Computed values

the gas-phase ion-pair formation e⁻ + ScCl2(SMe) → ScCl(SMe)⁺ + Cl⁻ + e⁻
functional: CCSD(T)//ωB97X-D3(BJ)
remark: not checked against measurements
thermochemical threshold energy at 0 K: 8.32 eV

dissociation step SiBr3N(CH3)2(a) → N(CH3)2(a) + SiBr3(a) on the Si-terminated (10-11) slab of hexagonal MoSi2
functional: harmonic transition-state theory on optB88-vdW//rev-vdW-DF2
remark: the same calculation in rev-vdW-DF2 missed its lab check on barriers; a lower path, on which other bonds change too, may exist
log10 of the forward rate constant in s⁻¹ (200 °C): -1.8
log10 of the forward rate constant in s⁻¹ (300 °C): 0.8
log10 of the forward rate constant in s⁻¹ (400 °C): 2.6
log10 of the reaction probability per collision from the gas (300 °C): -10.1

Σ3 (77-5)//(-1 -1 11) asymmetric [1-10] tilt boundary of a rock-salt MgO bicrystal
functional: DFT-r2SCAN
remark: not checked against measurements; a lower structure may exist
grain boundary energy: 2.560 J/m²
excess volume per area: 0.85 Å

CH2CH(C)O adsorbed on Rh(211)
functional: rev-vdW-DF2
net Bader charge on the adsorbate: -0.71 e
work function change on adsorption (one adsorbate per 1.07 nm²): -0.07 eV
highest harmonic wavenumber of the adsorbate: 3001 cm-1

gas-phase reaction CH3CH(CH3)NH2 → CH3CHNH2 + CH3
functional: ωB97M(2)//PBE0-D3(BJ)
reaction enthalpy at 298 K: 351.8 kJ/mol

amorphous 3:1:1 indium-gallium-zinc oxide, O atom (bonded to 3 In and 1 Zn; 3.01 Å from the defect) at an O vacancy holding two H (charge 0; as two H on metals; the missing O was bonded to 3 In and 1 Ga; nearest metals Ga at 1.8 Å, In at 2.3 Å, In at 2.7 Å, In at 2.7 Å and In at 3.4 Å)
functional: DFT-r2SCAN
remark: such values missed their lab check; a learned potential made the glass; the sign means little, as η is near 1
quadrupole coupling C_Q of ¹⁷O: -2.97 MHz
field-gradient asymmetry η: 0.97

the aqueous cleavage of the Si-O bond of Si(OH)F2-OSi(OH)3 (a cluster model of SiO2) by HF with H3O⁺, 3 further explicit waters, etchant at 1 mol/L, its parts already together, associative path
functional: r²SCAN-D4/SMD//B3LYP-D4
remark: this method missed its lab check; the change with temperature is unreliable
log10 of the Eyring rate per bond in s⁻¹ (80 °C, 1 mol/L of preassociated etchant): 5.6

IGZO (InGaZnO4) (P2/m), H–Li defect pair (H_i–Li_Zn), with its cations ordered, net spin 1 μB at charge +1 and 0 μB at charge 0
functional: DD-r²SCAN
remark: from an extrapolated curve; such values missed their lab check
relaxation energy (charge +1, from the geometry of charge 0): 1.02 eV
Huang Rhys factor (charge +1, from the geometry of charge 0): 29

AlH(CH3)2* + TiF4* ⟶ AlH(CH3)2F* + TiF3* step at the Al-terminated γ-TiAl (110) slab
functional: rev-vdW-DF2
remark: this method missed its lab check
activation barrier from the separately adsorbed reactants: 0.75 eV

Ag_5/(2×2)-O/Ru(0001) (θ_O = 0.25 ML, O at hcp sites), unreacted with the surface
functional: DFT-PBEsol
remark: the same calculation in r2SCAN+rVV10 missed its lab check; a larger cell may hold a lower, longer shape
energy of the heaped or upright form less the flat-lying form: 0.35 eV

gaseous MoMeF4, name: tetrafluoro(methyl)molybdenum
functional: binary-encounter-Bethe (BEB) theory on Hartree-Fock orbitals with an ωB97M-V threshold
remark: not checked against measurements; Hartree-Fock's electronic state may differ from DFT's
total electron-impact ionization cross section at 70 eV: 9.08 Å²
total electron-impact ionization cross section at 100 eV: 9.74 Å²
total electron-impact ionization cross section at 200 eV: 8.89 Å²
total electron-impact ionization cross section at 500 eV: 5.84 Å²
total electron-impact ionization cross section at 1000 eV: 3.71 Å²

the reaction CH3CH* → CH3* + CH* on Ni-terminated δ-Ni2Si(100) (axes b < a < c)
functional: RPBE//rev-vdW-DF2
remark: not checked against measurements
reaction energy (each species adsorbed separately): 0.50 eV